Calculated properties

Within DFT (r2SCAN), Li2TeS3 (space group P21/c) is found to have a heat of formation of -0.8 eV atom⁻¹. Within r²SCAN+rVV10, PtSn2Se2 (platinum tin selenide) (space group P21/c) (ISPIN = 1) is found to have a heat of formation of -0.5 eV atom⁻¹. Within DFT (r2SCAN), CsSc4FeOsTe2 (space group Pmm2) is found to have a heat of formation of -0.8 eV atom⁻¹. Within DFT-PBEsol, Zr3As2N2 (space group P-3m1) is found to have a heat of formation of -1.2 eV atom⁻¹. MgCr3Se4 (space group I4/mmm) was studied in DFT (r2SCAN), where its heat of formation equals -0.9 eV atom⁻¹. Within DFT (r2SCAN), SrBe3O4 (space group P-62c) is found to have a heat of formation of -3.0 eV atom⁻¹. Within r²SCAN+rVV10, IrInSn intermetallic (space group F-43m) is found to have a heat of formation of -0.3 eV atom⁻¹. MgSnAs2 (magnesium tin arsenide) (space group P-4m2) was studied in HSE06+D3, where its heat of formation equals -0.3 eV atom⁻¹. TiAg3 intermetallic (space group I4/mmm) (ISPIN = 1) was studied in DFT (r2SCAN), where its heat of formation equals 0.1 eV atom⁻¹. LiGeTa2O6 (space group R3m) was studied in DFT (r2SCAN), where its heat of formation equals -2.4 eV atom⁻¹. Within DFT (r2SCAN), Li4CaSi2S2 (space group P-3m1) is found to have a heat of formation of -1.1 eV atom⁻¹. Within DFT (r2SCAN), ZnMo2O7 (zinc molybdenum oxide) (space group P21) is found to have a heat of formation of -2.0 eV atom⁻¹. Ba2Sr3Ni2Sc4Si2O10 (space group I4/mmm) was studied in DFT (r2SCAN), where its heat of formation equals -2.8 eV atom⁻¹. NaCl-type ScO was studied in DFT-PBEsol, where its heat of formation equals -3.1 eV atom⁻¹. Y3BeBS7 (space group P63) was studied in DFT (r2SCAN), where its heat of formation equals -1.8 eV atom⁻¹. Ta8SeS (space group P21/m) was studied in DFT (r2SCAN), where its heat of formation equals -0.3 eV atom⁻¹. Hf2Zr2C3Bi2 (space group P-3m1) was studied in DFT (r2SCAN), where its heat of formation equals -0.9 eV atom⁻¹. Within DFT (r2SCAN), Ni9Be3Si4 (nickel beryllium silicide) (space group P4/mmm) is found to have a heat of formation of -0.5 eV atom⁻¹. HgCdTe2 (space group P42/m) was studied in r²SCAN+rVV10, where its heat of formation equals -0.3 eV atom⁻¹. SnTe3 (tin telluride) (space group P21) was studied in DFT (r2SCAN), where its heat of formation equals -0.1 eV atom⁻¹. Within r²SCAN+rVV10, LiAuF4 (space group Cmc21) is found to have a heat of formation of -1.9 eV atom⁻¹. Y8C3N (space group R-3m) was studied in r²SCAN+rVV10, where its heat of formation equals -0.6 eV atom⁻¹. SrPdF6 (strontium palladium fluoride) (space group R-3) was studied in DFT (r2SCAN), where its heat of formation equals -2.6 eV atom⁻¹. La4FeIr5 intermetallic (space group C2) was studied in DFT (r2SCAN), where its heat of formation equals -0.6 eV atom⁻¹.